| formula | system | functional | remark | result |
|---|---|---|---|---|
| Cu + Rb system (two neutral atoms in free space) | lowest electronic state found, relative to the separated-atom limit | scalar-relativistic MP2 | not checked against measurements | interaction potential at an internuclear distance of 0.8 Å 308.6 eV; interaction potential at an internuclear distance of 0.9 Å 181.7 eV; interaction potential at an internuclear distance of 1 Å 111.5 eV; interaction potential at an internuclear distance of 1.1 Å 70.25 eV; interaction potential at an internuclear distance of 1.2 Å 44.77 eV; interaction potential at an internuclear distance of 1.3 Å 28.55 eV |
| an isolated pair of neutral Cd and Xe atoms | lowest electronic state found, relative to the separate atoms | scalar-relativistic ωB97M-V | not checked against measurements | interaction potential at an internuclear distance of 1.4 Å 58.07 eV; interaction potential at an internuclear distance of 1.5 Å 40.32 eV; interaction potential at an internuclear distance of 1.6 Å 28.36 eV; interaction potential at an internuclear distance of 1.8 Å 14.47 eV; interaction potential at an internuclear distance of 2 Å 7.653 eV; interaction potential at an internuclear distance of 2.2 Å 4.192 eV |
| Br + Ta system (two neutral atoms in free space) | lowest electronic state found, relative to the separated-atom limit | scalar-relativistic ωB97M-V | not checked against measurements; lacks spin-orbit coupling, which matters here | interaction potential at an internuclear distance of 1.8 Å 2.732 eV; interaction potential at an internuclear distance of 2 Å -1.618 eV; interaction potential at an internuclear distance of 2.2 Å -3.205 eV |
| C + Pd system (two neutral atoms in free space) | lowest electronic state found, relative to the separated-atom limit | scalar-relativistic PBE0 | not checked against measurements | interaction potential at an internuclear distance of 0.15 Å 9086.3 eV; interaction potential at an internuclear distance of 0.2 Å 5359.1 eV; interaction potential at an internuclear distance of 0.25 Å 3377.1 eV; interaction potential at an internuclear distance of 0.3 Å 2209.9 eV; interaction potential at an internuclear distance of 0.35 Å 1501.1 eV; interaction potential at an internuclear distance of 0.4 Å 1057.8 eV |
| B + Ga system (two neutral atoms in free space) | lowest electronic state found, relative to the separated-atom limit | scalar-relativistic PBE0 | not checked against measurements | interaction potential at an internuclear distance of 0.35 Å 885.4 eV; interaction potential at an internuclear distance of 0.4 Å 641.6 eV; interaction potential at an internuclear distance of 0.45 Å 469.8 eV; interaction potential at an internuclear distance of 0.5 Å 344.4 eV; interaction potential at an internuclear distance of 0.6 Å 188.5 eV; interaction potential at an internuclear distance of 0.7 Å 109.5 eV |
| B + Ne system (two neutral atoms in free space) | lowest electronic state found, relative to the separated-atom limit | scalar-relativistic CCSD(T) | not checked against measurements | interaction potential at an internuclear distance of 2.2 Å 0.269 eV; interaction potential at an internuclear distance of 2.4 Å 0.132 eV; interaction potential at an internuclear distance of 2.6 Å 0.060 eV |
| V + Te system (two neutral atoms in free space) | lowest electronic state found, relative to the separated-atom limit | scalar-relativistic r2SCAN | not checked against measurements | interaction potential at an internuclear distance of 0.7 Å 626.1 eV; interaction potential at an internuclear distance of 0.8 Å 392.0 eV; interaction potential at an internuclear distance of 0.9 Å 257.7 eV |
| an isolated pair of neutral Zr and Cs atoms | lowest electronic state found, relative to the separate atoms | scalar-relativistic PBE0 | not checked against measurements | interaction potential at an internuclear distance of 0.8 Å 638.9 eV; interaction potential at an internuclear distance of 0.9 Å 412.6 eV; interaction potential at an internuclear distance of 1 Å 276.9 eV; interaction potential at an internuclear distance of 1.1 Å 189.5 eV; interaction potential at an internuclear distance of 1.2 Å 131.0 eV; interaction potential at an internuclear distance of 1.3 Å 91.30 eV |
| Rh + Lu system (two neutral atoms in free space) | lowest electronic state found, relative to the separated-atom limit | scalar-relativistic ωB97M-V | not checked against measurements | interaction potential at an internuclear distance of 0.35 Å 10621.8 eV; interaction potential at an internuclear distance of 0.4 Å 7252.7 eV; interaction potential at an internuclear distance of 0.45 Å 5054.4 eV; interaction potential at an internuclear distance of 0.5 Å 3539.0 eV; interaction potential at an internuclear distance of 0.6 Å 1862.2 eV; interaction potential at an internuclear distance of 0.7 Å 1052.3 eV |
| an isolated pair of neutral N and Re atoms | lowest electronic state found, relative to the separate atoms | scalar-relativistic Hartree-Fock | not checked against measurements | interaction potential at an internuclear distance of 0.2 Å 8252.6 eV; interaction potential at an internuclear distance of 0.25 Å 5050.4 eV; interaction potential at an internuclear distance of 0.3 Å 3291.3 eV; interaction potential at an internuclear distance of 0.35 Å 2208.3 eV; interaction potential at an internuclear distance of 0.4 Å 1522.1 eV; interaction potential at an internuclear distance of 0.45 Å 1080.5 eV |
| Ti + Tc system (two neutral atoms in free space) | lowest electronic state found, relative to the separated-atom limit | scalar-relativistic MP2 | not checked against measurements | interaction potential at an internuclear distance of 0.35 Å 4373.9 eV; interaction potential at an internuclear distance of 0.4 Å 3037.6 eV; interaction potential at an internuclear distance of 0.45 Å 2183.3 eV; interaction potential at an internuclear distance of 0.5 Å 1604.9 eV; interaction potential at an internuclear distance of 0.6 Å 913.1 eV; interaction potential at an internuclear distance of 0.8 Å 293.5 eV |
| Si + La system (two neutral atoms in free space) | lowest electronic state found, relative to the separated-atom limit | scalar-relativistic MP2 | not checked against measurements | interaction potential at an internuclear distance of 0.6 Å 832.5 eV; interaction potential at an internuclear distance of 0.7 Å 501.5 eV; interaction potential at an internuclear distance of 0.8 Å 317.4 eV; interaction potential at an internuclear distance of 0.9 Å 213.7 eV; interaction potential at an internuclear distance of 1 Å 150.3 eV; interaction potential at an internuclear distance of 1.1 Å 105.0 eV |
| an isolated pair of neutral W and Os atoms | lowest electronic state found, relative to the separate atoms | scalar-relativistic Hartree-Fock | not checked against measurements; lacks spin-orbit coupling, which matters here | interaction potential at an internuclear distance of 1.1 Å 168.9 eV; interaction potential at an internuclear distance of 1.2 Å 102.8 eV; interaction potential at an internuclear distance of 1.3 Å 62.99 eV; interaction potential at an internuclear distance of 1.4 Å 38.17 eV; interaction potential at an internuclear distance of 1.5 Å 23.19 eV; interaction potential at an internuclear distance of 1.6 Å 14.32 eV |
| Ba + Pt system (two neutral atoms in free space) | lowest electronic state found, relative to the separated-atom limit | scalar-relativistic MP2 | not checked against measurements; less sure, as one determinant describes the pair poorly | interaction potential at an internuclear distance of 0.8 Å 887.4 eV |
| Li + Pd system (two neutral atoms in free space) | lowest electronic state found, relative to the separated-atom limit | scalar-relativistic r2SCAN | not checked against measurements | interaction potential at an internuclear distance of 0.35 Å 818.3 eV; interaction potential at an internuclear distance of 0.4 Å 572.7 eV; interaction potential at an internuclear distance of 0.45 Å 409.9 eV; interaction potential at an internuclear distance of 0.5 Å 300.0 eV; interaction potential at an internuclear distance of 0.6 Å 170.4 eV; interaction potential at an internuclear distance of 0.7 Å 101.9 eV |
| N + Lu system (two neutral atoms in free space) | lowest electronic state found, relative to the separated-atom limit | scalar-relativistic LDA | not checked against measurements | interaction potential at an internuclear distance of 0.5 Å 737.0 eV; interaction potential at an internuclear distance of 0.6 Å 404.9 eV; interaction potential at an internuclear distance of 0.7 Å 226.3 eV; interaction potential at an internuclear distance of 0.8 Å 125.9 eV; interaction potential at an internuclear distance of 0.9 Å 69.74 eV; interaction potential at an internuclear distance of 1 Å 38.19 eV |
| O + La system (two neutral atoms in free space) | lowest electronic state found, relative to the separated-atom limit | scalar-relativistic LDA | not checked against measurements; the basis may hold a barely bound electron too tightly | interaction potential at an internuclear distance of 0.35 Å 2277.4 eV |
| K + Ag system (two neutral atoms in free space) | lowest electronic state found, relative to the separated-atom limit | scalar-relativistic r2SCAN | not checked against measurements | interaction potential at an internuclear distance of 2 Å 1.230 eV; interaction potential at an internuclear distance of 2.2 Å -0.210 eV; interaction potential at an internuclear distance of 2.4 Å -0.970 eV |
| Na + Bi system (two neutral atoms in free space) | lowest electronic state found, relative to the separated-atom limit | scalar-relativistic Hartree-Fock | not checked against measurements; lacks spin-orbit coupling, which matters here | interaction potential at an internuclear distance of 0.9 Å 195.6 eV; interaction potential at an internuclear distance of 1 Å 125.8 eV; interaction potential at an internuclear distance of 1.1 Å 81.83 eV; interaction potential at an internuclear distance of 1.2 Å 54.33 eV; interaction potential at an internuclear distance of 1.3 Å 37.00 eV; interaction potential at an internuclear distance of 1.4 Å 25.86 eV |
| Nb + Mo system (two neutral atoms in free space) | lowest electronic state found, relative to the separated-atom limit | scalar-relativistic MP2 | not checked against measurements | interaction potential at an internuclear distance of 1 Å 178.0 eV; interaction potential at an internuclear distance of 1.1 Å 103.9 eV; interaction potential at an internuclear distance of 1.2 Å 59.09 eV; interaction potential at an internuclear distance of 1.3 Å 31.35 eV; interaction potential at an internuclear distance of 2 Å -2.643 eV |
| an isolated pair of neutral Ne and W atoms | lowest electronic state found, relative to the separate atoms | scalar-relativistic MP2 | not checked against measurements; lacks spin-orbit coupling, which matters here | interaction potential at an internuclear distance of 2.4 Å 0.483 eV; interaction potential at an internuclear distance of 2.6 Å 0.267 eV; interaction potential at an internuclear distance of 2.8 Å 0.144 eV; interaction potential at an internuclear distance of 3 Å 0.074 eV |
| Sb + I system (two neutral atoms in free space) | lowest electronic state found, relative to the separated-atom limit | scalar-relativistic CCSD(T) | not checked against measurements | interaction potential at an internuclear distance of 1.4 Å 64.09 eV; interaction potential at an internuclear distance of 1.5 Å 43.97 eV; interaction potential at an internuclear distance of 1.6 Å 29.88 eV; interaction potential at an internuclear distance of 1.8 Å 12.80 eV; interaction potential at an internuclear distance of 2 Å 4.303 eV; interaction potential at an internuclear distance of 2.2 Å 0.258 eV |
| Br + Nb system (two neutral atoms in free space) | lowest electronic state found, relative to the separated-atom limit | scalar-relativistic CCSD(T) | not checked against measurements | interaction potential at an internuclear distance of 0.9 Å 277.0 eV; interaction potential at an internuclear distance of 1 Å 181.1 eV; interaction potential at an internuclear distance of 1.1 Å 119.3 eV; interaction potential at an internuclear distance of 1.2 Å 79.04 eV; interaction potential at an internuclear distance of 1.3 Å 51.42 eV; interaction potential at an internuclear distance of 1.4 Å 32.64 eV |
| an isolated pair of neutral Kr and Au atoms | lowest electronic state found, relative to the separate atoms | scalar-relativistic ωB97M-V | not checked against measurements | interaction potential at an internuclear distance of 1.4 Å 41.88 eV; interaction potential at an internuclear distance of 1.5 Å 27.54 eV; interaction potential at an internuclear distance of 1.6 Å 18.10 eV; interaction potential at an internuclear distance of 1.8 Å 7.774 eV; interaction potential at an internuclear distance of 2 Å 3.336 eV; interaction potential at an internuclear distance of 2.2 Å 1.450 eV |